Simulation summary

- Al2Pd (space group Pnma), Ge dopant on an Al site (Ge_{Al}) (10-fold site), 1 out of 16: r2SCAN substitutional energy 1.07 eV